First-principles data

rhombohedral BiSnSbTe4 (R3m, #160), isolated sheet, 2 layers thick by hybrid DFT (HSE06) → theoretical E_gap 0.69 eV
SbSe3 (P4/mmm), (100) surface, 5.8 Å film by DFT (r2SCAN) (remark: doubtful) → density of states within about 0.2 eV of the Fermi energy 0.426 states/eV per atom
hexagonal CoAl (P-6m2, #187), (11-20) face, 4.1 Å thick film by CHGNet 0.3.0 (machine-learned potential) → γ_surf 1.74 J/m^2
L10 FeNi, (110) face, 10.5 Å thick film by DFT (PBEsol) → net spin moment 1.68 μ_B/atom